Calculated properties

1. (110)-oriented molybdenum with 14.3 × 10¹⁴ sulfur atoms/cm² added to its bare surface, recoil ejection of S from the surface, outermost S atom with 1 S-Mo bond to the surface, 6.231 eV recoil along the outward surface normal, 0.84 nm² cell, 0 K, single trajectory: r²SCAN molecular dynamics normal kinetic energy of the S atom at 8.89 fs 5.10 eV, normal kinetic energy of the S atom at 19.31 fs 3.49 eV, normal kinetic energy of the S atom at 31.59 fs 2.31 eV, normal kinetic energy of the S atom at 45.98 fs 1.48 eV, normal kinetic energy of the S atom at 65.74 fs 0.84 eV, normal kinetic energy of the S atom at 92.46 fs 0.44 eV